First-principles data

compound & symmetry & system & functional & remark & result \\
\hline
CaInSi & P6$_{3}$/mmc & at 2 GPa & PBEsol & - & mean density of states in a window of roughly ±0.2 eV centred on E$_{F}$ 0.379 states/eV per atom \\
Co$_{2}$CuAl$_{3}$ & P4/mmm & -0.75% biaxial strain in the (100) plane & PBEsol & - & mean density of states in a window of roughly ±0.2 eV centred on E$_{F}$ 0.418 states/eV per atom; E$_{strained}$ − E$_{unstrained}$ 1.145 meV per atom; half-trace of the in-plane stress tensor (compression negative) -2.061 GPa \\
ordered NiGe$_{0.5}$Si$_{0.5}$ & P4/nmm & +3% biaxial strain in the (001) plane, other dimensions held & r2SCAN & - & half-trace of the in-plane stress tensor (compression negative) 8.578 GPa \\
MgGeTe2 & P4/mmm & - & r2SCAN & - & density ρ 5.525 g cm⁻³; mean NN distance 2.979 angstrom; cell parameter a 4.213 angstrom; lattice constant c 5.964 angstrom; mean distance between the magnesium site and the 6 closest atoms 2.980 angstrom \\
Sr$_{2}$Ag$_{2}$MnO$_{2}$Se$_{2}$ & I4/mmm & - & PET-OMat-S (machine-learned potential) & - & C$_{44}$ 28.01 GPa; ν$_{H}$ 0.276; v$_{L}$ (polycrystal) 4.166 km s⁻¹; transverse elastic wave velocity in the polycrystal 2.319 km s⁻¹; Θ$_{D}$ (elastic) 286.9 K \\
Cu2Co2In3Sn & Pmm2 & on the lattice of Cu2Au2In3Sn & LDA & - & calculated band-gap energy 0.00 eV \\
CsRbAgAs & P21/m & on the lattice of CsRbAgSb & r2SCAN & - & electron band mass 0.25 m₀ \\
CrAu$_{5}$ & C2/m & +1% uniaxial strain along [001] & PBEsol & - & mean atomic volume 16.6 Å^3/atom \\
Pt$_{2}$Sn$_{3}$ & R$\bar{3}$c & - & MS-PBEl & doubtful: it includes the strain energy of another functional's geometry & formation enthalpy -0.50 eV per atom \\
VO$_{2}$ & Pbcn & - & r2SCAN & doubtful: two programs disagree under PBEsol & maximum site-projected spin moment 1.141 Bohr magnetons \\
La$_{2}$FeAlO$_{6}$ & P4/mmm & - & WC & - & magnetic moment per atom 0.42 Bohr magnetons per atom \\
Sr2Cu2O5 & Pbam & -1.2% uniaxial strain along [100] & PBEsol+DMFT & - & largest local d moment surviving at long times in the paramagnet 0.038 Bohr magnetons; largest instantaneous d-shell moment m$_{inst}$ 0.862 Bohr magnetons; mass enhancement m*/m 1.159 \\